DFT results

## MgScAlO4 (Imma)
DFT-HSE06 results
magnetic moment: 0.00 Bohr magnetons per atom

## BaCa2P2 (P-3m1)
DFT-r2SCAN results
magnetic moment: 0.00 Bohr magnetons per atom

## calcium lanthanum sulfide (CaLa2S4) (I-42d)
r2SCAN+rVV10 results
magnetic moment: 0.00 Bohr magnetons per atom

## Ca5(BO3)3F (Cm)
r2SCAN+rVV10 results
magnetic moment: 0.00 Bohr magnetons per atom

## Ca2La2MgTi3O12 (P-1)
r2SCAN+rVV10 results
magnetic moment: 0.00 Bohr magnetons per atom

## yttrium ruthenate (Y2Ru2O7) (Fd-3m)
DFT-r2SCAN results
remark: the magnetic order is undecided
magnetic moment: 0.00 Bohr magnetons per atom

## Heusler PrCu2In
DFT-r2SCAN results
remark: 4f moments left out
magnetic moment: 0.00 Bohr magnetons per atom

## Zr2Co2Zn (Immm)
DFT-r2SCAN results
magnetic moment: 0.00 Bohr magnetons per atom

## Th2SI2 (R-3m)
optB88-vdW results
magnetic moment: 0.00 Bohr magnetons per atom

## HgO (P3221)
HSE06+D3 results
magnetic moment: 0.00 Bohr magnetons per atom

## HfTi2 (P6/mmm)
DFT-r2SCAN results
magnetic moment: 0.00 Bohr magnetons per atom

## Al5Sb3Te3 (Pmm2)
DFT-r2SCAN results
magnetic moment: 0.00 Bohr magnetons per atom

## CoPtAsO6 (P-31c)
r2SCAN+U results
remark: the magnetic order is undecided
magnetic moment: 0.44 Bohr magnetons per atom

## ThTiO4 (I41/a)
DFT-r2SCAN results
magnetic moment: 0.00 Bohr magnetons per atom

## HgSnAs2 (I-42d)
DFT-r2SCAN results
magnetic moment: 0.00 Bohr magnetons per atom

## MgFeAl5 (P4/mmm)
DFT-r2SCAN results
magnetic moment: 0.00 Bohr magnetons per atom

## ordered Fe3Ga0.5Al0.5 (Cmmm)
DFT-r2SCAN results
magnetic moment: 1.81 Bohr magnetons per atom

## NaMgAs (P4/nmm)
DFT-r2SCAN results
magnetic moment: 0.00 Bohr magnetons per atom

## K2NaMnO4 (Fddd)
r2SCAN+U results
remark: the magnetic order is undecided
magnetic moment: 0.00 Bohr magnetons per atom

## ZnBe3Te4 (P-43m)
DFT-r2SCAN results
magnetic moment: 0.00 Bohr magnetons per atom

## La2PdAl4Ge2 (I4/mmm)
DFT-r2SCAN results
magnetic moment: 0.00 Bohr magnetons per atom

## Hg5Ga2S8 (I-4m2)
r2SCAN+rVV10 results
magnetic moment: 0.00 Bohr magnetons per atom

## Ge2Te3 (P-31m)
r2SCAN+D4 results
magnetic moment: 0.00 Bohr magnetons per atom

## Rb2CdO2 (Pbcn)
DFT-r2SCAN results
magnetic moment: 0.00 Bohr magnetons per atom